First-principles data

Co16Al15W (Fm-3m); r²SCAN; a-axis lattice constant 11.38 Å